{"formula": "RuWNiAl", "sg": "F-43m", "xc": "DFT (PBEsol)", "density of states within about 0.2 eV of the Fermi level [states/eV per atom]": 0.737, "mean Fermi velocity [10⁵ m/s]": 2.982, "Drude plasma energy (mean over directions) [eV]": 4.061, "resistivity times mean free path, ρλ (mean over directions) [10⁻¹⁶ Ω m²]": 10.51}
{"formula": "palladium disulfide", "sg": "P-3m1", "case": "under 3 GPa pressure", "xc": "r2SCAN meta-GGA", "density of states within about 0.2 eV of the Fermi level [states/eV per atom]": 0.296}